Computed values

SiO2(101) (α-cristobalite, single SiOH: 4.9 nm⁻²), N atom (in C10H24MoN3; bonded to 2 C and Mo) of the adsorbed product of the step O-H* + Mo(NtBu)2(NMe2)2 → O-Mo(NtBu)2(NMe2)* + HNMe2, θ = 0.61 nm⁻²
functional: HSE06 ΔSCF on r²SCAN+rVV10 geometries
remark: its lab check passed, but had no case like this; the product may have lower forms
core-level N 1s binding energy (from the vacuum level of the adsorbate-free surface, calibrated to one measured line): 404.01 eV

β-Si3N4(0001) termination carrying 6.0 NH2 + 6.0 NH per nm², N atom (in C4H12NSi; bonded to 2 C and Si) of the adsorbed product of the step N-H* + SiH2(NEt2)2 → N-SiH2(NEt2)* + HNEt2, θ = 0.67 nm⁻²
functional: PBEsol ΔSCF on r²SCAN+rVV10 geometries
remark: its lab check passed, but had no case like this; the product may have lower forms
core-level N 1s binding energy (from the vacuum level of the adsorbate-free surface, calibrated to one measured line): 402.65 eV
core-level N 1s binding-energy shift (relative to the substrate's own line): 2.10 eV